Computed values

| Compound | Symmetry | Case | Functional | Result |
|---|---|---|---|---|
| trigonal CSi$_{3}$ | P3m1, #156 | sheared by +5.4% between the [0001] and [1$\bar{1}$00] axes | DFT (PBEsol) | mean nearest-neighbor separation 2.016 angstrom; minimum first-shell coordination distance d$_{min}$ of C 1.913 angstrom; distance from C to its farthest first-shell neighbor 2.025 angstrom |
| tetragonal MgSn$_{5}$O$_{6}$ | P4mm, #99 | ε$_{biax}$ = +3% in the (001) plane | rSCAN | calculated minimum direct band gap 1.764 eV |